Simulation summary

Calculations on the complex formed by substitutional Sb and substitutional Zn in Si (charge 0, spin 1/2, about Cs symmetry, nucleus: Si with 3 Si at 2.33 to 2.36 Å and 1 Zn at 2.40 Å, with the most spin, mean of 2 alike) with r2SCAN on HSE06 geometries (remark: probably depends on the cell's size; the isotropic part lacks core polarization) yield an isotropic ²⁹Si hyperfine parameter A_iso of -53.0 MHz and a ²⁹Si anisotropic hyperfine parameter b (with A∥ = a + 2b) of -18.2 MHz.